Computed values

Mg₃B₁₈C₂ (R-3m)
functional: DFT-r2SCAN
computed direct band gap: 1.60 eV

AgHg₂FeTe₄ (I-42m)
functional: DFT-HSE06
computed direct band gap: 0.85 eV

Ra₂SiO₄ (Pnma)
functional: DFT-HSE06
computed direct band gap: 5.82 eV

Nd2FeIrO6 (P21/c)
functional: DFT-r2SCAN
remark: 4f levels left out
computed direct band gap: 0.84 eV